Task: estimate the DFT (r2SCAN) result for S_Al at the Σ3 (111)[1-10] STGB in CsCl-type RuAl (most stable site, solute coverage of 1 atom per 0.62 nm²).
Answer: d_min(S-Ru) at the S solute 2.28 Å, d_min(S-Al) at the S solute 3.07 Å, S solute charge from Bader analysis -0.60 e and Voronoi atomic volume of segregated S 13.3 Å3

Q: What does DFT (r2SCAN) give for S on the Al site at the coincidence interface between RuAl(110) and Ti-terminated TiN(111) (most energetically favourable site, 1 impurity atom per 1.64 nm², cell matching 13:21, misorientation 11.3°, strain on TiN 1.7%/-1.2%) (remark: an idealized interface, with no sites tried inside the TiN)?
A: The d_min(S-Ru) at the S solute is 2.29 Å, the d_min(S-Ti) at the S solute is 2.39 Å, the d_min(S-Al) at the S solute is 2.93 Å, the S solute charge from Bader analysis is -0.79 e, the Hirshfeld magnetic moment of the sulfur solute is 0.00 μ_B and the Voronoi atomic volume of segregated S is 12.2 Å3.